First-principles data

| formula | symmetry | theory | remark | result | experiment |
|---|---|---|---|---|---|
| LiBeF3 | R-3c | r²SCAN0 | - | calculated Eg (direct) 12.01 eV; mass per unit volume 2.66 g/cm³; ΔE vs. competing phases 92 meV/atom | - |
| KNiAsO4 | R-3 | r²SCAN+rVV10 | - | total magnetic moment per atom 0.0 Bohr magnetons per atom | - |
| rock-salt silver(I) chloride | - | DD-r²SCANH with spin-orbit coupling | - | Eg^dir − Eg (DD-r2SCANH) 2.15 eV | - |
| PbMn19O20 | I4/m | r²SCAN+U | the magnetic order is undecided | total magnetic moment per atom 0.1 Bohr magnetons per atom | - |
| Na2CuAs | Cmcm | r²SCAN+rVV10 | - | total magnetic moment per atom 0.0 Bohr magnetons per atom | - |
| thallium tetrafluoroaluminate | Cmcm | r²SCAN | - | mass per unit volume 5.74 g/cm³; ΔE vs. competing phases 20 meV/atom; cohesive energy 4.77 eV per atom | TlAlF4 (tetragonal, P4/mmm): density 6.09 g/cm³ |
| TlOBr | P4/nmm | r²SCAN+rVV10 | - | atomic volume 20 Å³/atom | - |
| BaMgNH | P4/nmm | derived from G0W0 with the Bethe-Salpeter equation (from r²SCAN) | - | calculated absolute offset of the optical energy gap from 3.1 eV 0.20 eV | - |
| MgSb2O6 | P-31m | r²SCAN+rVV10 | - | B0 66 GPa | - |
| NaCrTi2O6 | Cm | r²SCAN+U | - | atomic volume 13 Å³/atom | - |
| Lu2Mg5S8 | Immm | r²SCAN | - | total magnetic moment per atom 0.0 Bohr magnetons per atom | - |
| Hf3ZrBN3 | Pm-3m | r²SCAN | - | total magnetic moment per atom 0.0 Bohr magnetons per atom | - |